r2SCAN meta-GGA run on HfRe4Ta2V (R-3m, no. 166) finished: E_form = -0.4 eV atom⁻¹
HSE06+D3 run on BeNaP (P6_3/mmc, no. 194) finished: E_form = -0.6 eV atom⁻¹
r2SCAN meta-GGA run on Au2GeMgTe4 (I-42m, no. 121) finished: E_form = -0.3 eV atom⁻¹
r2SCAN meta-GGA run on Be3MgSe4 (I-42m, no. 121) finished: E_form = -1.0 eV atom⁻¹